DFT results

compound, case, method, remark, result
bare (100) face of TiN, "reaction Mn(EtCp)2 → C14H17Mn* + H* (by C-H scission, on the surface's metal atoms; Mn(EtCp)2 = bis(ethylcyclopentadienyl)manganese), 10 Pa gas pressure, 1.16 nm² cell", transition-state theory on r2SCAN+rVV10, this method missed its lab check on sticking probabilities; crowded by its periodic images; the adsorbed molecule has a nearly broken bond; with estimated vibrations, Arrhenius activation energy of the reaction from the adsorbed state at 250 °C 0.50 eV; log10 of the pre-exponential factor for the reaction from the adsorbed state in s⁻¹ at 250 °C 12.3; base-10 logarithm of the unimolecular rate constant from the adsorbed state in s⁻¹ at 250 °C 7.5
"amorphous SiO2 with 4.1 OH per nm², carrying the product of O-H* + Ru(acac)2(CO)2 → O-Ru(acac)(CO)2* + Hacac", "reaction Ru(acac)(CO)2* + H2 → RuH(CO)2* + Hacac, 1.45 nm² cell, gas at 10 Pa", transition-state theory on optB88-vdW//r2SCAN+rVV10, not checked against measurements; one patch of a glass that a learned potential made; the precursor's own reaction is doubtful; the slab has a lower form, "Arrhenius activation energy of the reaction from the adsorbed state at 250 °C 0.80 eV; base-10 logarithm of the unimolecular rate constant from the adsorbed state in s⁻¹ at 250 °C 4.5; log10(k_−1/s⁻¹) for the reverse step at 250 °C 4.0; Arrhenius activation energy of the gaseous product's desorption step, 250 °C 1.64 eV; log10(k_des/s⁻¹) of the gaseous product at 250 °C 2.5; base-10 logarithm of the reactive sticking coefficient, 250 °C -7.3"